DFT results

Calculations on the (110) face of B2 ScAg (9.7 Å thick film) with GGA-PBEsol yield an electronic density of states near the Fermi level (within about 0.2 eV) of 1.094 states/eV per atom.
With GGA-PBEsol, we obtain for the (001) face of AgZr₂ [I4/mmm] (18.2 Å thick film) an electronic density of states near the Fermi level (within about 0.2 eV) of 1.054 states/eV per atom.